{"compound": "tetragonal Zr4RhCd", "space_group": "P4/mmm", "method": "DFT (r2SCAN)", "unscreened Drude ħω_p [eV]": 3.61, "minimum principal-axis bare plasma energy ħω_p,min [eV]": 2.59, "lowest bulk plasmon energy [eV]": 14.31, "solar absorptance at zero transmittance [%]": 41, "visible light transmittance of a 10 nm film [%]": 18, "width of the hyperbolic frequency range [eV]": 0.00}
{"compound": "orthorhombic Mg5Ga6", "space_group": "Cmmm", "method": "DFT (r2SCAN)", "unscreened Drude ħω_p [eV]": 6.07, "minimum principal-axis bare plasma energy ħω_p,min [eV]": 3.25, "lowest bulk plasmon energy [eV]": 13.23, "solar absorptance at zero transmittance [%]": 34, "visible light transmittance of a 10 nm film [%]": 13, "width of the hyperbolic frequency range [eV]": 0.34}
{"compound": "tau-MnAl", "space_group": "P4/mmm", "method": "DFT (r2SCAN)", "unscreened Drude ħω_p [eV]": 4.12, "minimum principal-axis bare plasma energy ħω_p,min [eV]": 3.29, "lowest bulk plasmon energy [eV]": 17.49, "plasmonic quality factor −ε_1/ε_2 at 633 nm": 0.02, "solar absorptance at zero transmittance [%]": 44, "visible light transmittance of a 10 nm film [%]": 28}
{"compound": "orthorhombic NiCu3", "space_group": "Pmmm", "method": "DFT (r2SCAN)", "unscreened Drude ħω_p [eV]": 6.13, "minimum principal-axis bare plasma energy ħω_p,min [eV]": 5.94, "lowest bulk plasmon energy [eV]": 10.85, "plasmonic quality factor −ε_1/ε_2 at 633 nm": 0.54, "solar absorptance at zero transmittance [%]": 31, "visible light transmittance of a 10 nm film [%]": 25}
{"compound": "orthorhombic Mg2RhIrSn4", "space_group": "Amm2", "method": "DFT (r2SCAN)", "unscreened Drude ħω_p [eV]": 4.16, "minimum principal-axis bare plasma energy ħω_p,min [eV]": 3.54, "lowest bulk plasmon energy [eV]": 15.52, "solar absorptance at zero transmittance [%]": 46, "visible light transmittance of a 10 nm film [%]": 22, "width of the hyperbolic frequency range [eV]": 0.00}
{"compound": "cubic Y6Zn23P", "space_group": "Fm-3m", "method": "DFT (r2SCAN)", "unscreened Drude ħω_p [eV]": 3.30, "lowest bulk plasmon energy [eV]": 13.23, "plasmonic quality factor −ε_1/ε_2 at 633 nm": 0.06, "solar absorptance at zero transmittance [%]": 38, "visible light transmittance of a 10 nm film [%]": 20, "average interband ε₂ between 800 and 2500 nm": 46}
{"compound": "orthorhombic Cu7Se2S2", "space_group": "Cmmm", "method": "DFT (r2SCAN)", "unscreened Drude ħω_p [eV]": 2.72, "minimum principal-axis bare plasma energy ħω_p,min [eV]": 2.18, "lowest bulk plasmon energy [eV]": 17.58, "solar absorptance at zero transmittance [%]": 69, "visible light transmittance of a 10 nm film [%]": 54, "width of the hyperbolic frequency range [eV]": 0.00}
{"compound": "tetragonal Ca2AgAu4Al3", "space_group": "P-4m2", "method": "DFT (r2SCAN)", "unscreened Drude ħω_p [eV]": 5.46, "minimum principal-axis bare plasma energy ħω_p,min [eV]": 4.16, "lowest bulk plasmon energy [eV]": 8.45, "plasmonic quality factor −ε_1/ε_2 at 633 nm": 1.4, "solar absorptance at zero transmittance [%]": 24, "visible light transmittance of a 10 nm film [%]": 34}
{"compound": "orthorhombic CoPt2Zn", "space_group": "Pmmm", "method": "DFT (r2SCAN)", "unscreened Drude ħω_p [eV]": 6.42, "minimum principal-axis bare plasma energy ħω_p,min [eV]": 5.62, "plasmonic quality factor −ε_1/ε_2 at 633 nm": 0.03, "solar absorptance at zero transmittance [%]": 37, "visible light transmittance of a 10 nm film [%]": 21, "width of the hyperbolic frequency range [eV]": 0.00}
{"compound": "hexagonal Ca3Rh2In3", "space_group": "P-62m", "method": "DFT (r2SCAN)", "unscreened Drude ħω_p [eV]": 5.27, "minimum principal-axis bare plasma energy ħω_p,min [eV]": 4.74, "lowest bulk plasmon energy [eV]": 9.45, "plasmonic quality factor −ε_1/ε_2 at 633 nm": 0.37, "solar absorptance at zero transmittance [%]": 33, "visible light transmittance of a 10 nm film [%]": 31}
{"compound": "orthorhombic YMgPt4Si2", "space_group": "Amm2", "method": "DFT (r2SCAN)", "unscreened Drude ħω_p [eV]": 4.13, "minimum principal-axis bare plasma energy ħω_p,min [eV]": 3.47, "lowest bulk plasmon energy [eV]": 17.77, "solar absorptance at zero transmittance [%]": 47, "visible light transmittance of a 10 nm film [%]": 31, "width of the hyperbolic frequency range [eV]": 0.00}
{"compound": "cubic Mg4In3Ga3", "space_group": "I-43d", "method": "DFT (r2SCAN)", "unscreened Drude ħω_p [eV]": 4.10, "lowest bulk plasmon energy [eV]": 12.13, "plasmonic quality factor −ε_1/ε_2 at 633 nm": 1.1, "solar absorptance at zero transmittance [%]": 20, "visible light transmittance of a 10 nm film [%]": 11, "average interband ε₂ between 800 and 2500 nm": 91}
{"compound": "tetragonal La2MgPt2", "space_group": "P4/mbm", "method": "DFT (r2SCAN)", "unscreened Drude ħω_p [eV]": 3.65, "lowest bulk plasmon energy [eV]": 11.63, "plasmonic quality factor −ε_1/ε_2 at 633 nm": 0.43, "solar absorptance at zero transmittance [%]": 44, "visible light transmittance of a 10 nm film [%]": 38, "width of the hyperbolic frequency range [eV]": 0.00}
{"compound": "orthorhombic Ta2WMo2Si3", "space_group": "Ibam", "method": "DFT (r2SCAN)", "unscreened Drude ħω_p [eV]": 2.85, "minimum principal-axis bare plasma energy ħω_p,min [eV]": 2.40, "lowest bulk plasmon energy [eV]": 22.12, "solar absorptance at zero transmittance [%]": 40, "visible light transmittance of a 10 nm film [%]": 19, "width of the hyperbolic frequency range [eV]": 0.00}
{"compound": "hexagonal AuGaGe", "space_group": "P63mc", "method": "DFT (r2SCAN)", "unscreened Drude ħω_p [eV]": 4.52, "minimum principal-axis bare plasma energy ħω_p,min [eV]": 3.32, "lowest bulk plasmon energy [eV]": 13.92, "solar absorptance at zero transmittance [%]": 45, "visible light transmittance of a 10 nm film [%]": 21, "width of the hyperbolic frequency range [eV]": 0.00}
{"compound": "monoclinic Sc3AuGe3", "space_group": "C2/m", "method": "DFT (r2SCAN)", "unscreened Drude ħω_p [eV]": 2.26, "minimum principal-axis bare plasma energy ħω_p,min [eV]": 1.96, "lowest bulk plasmon energy [eV]": 15.42, "solar absorptance at zero transmittance [%]": 48, "visible light transmittance of a 10 nm film [%]": 25, "width of the hyperbolic frequency range [eV]": 0.00}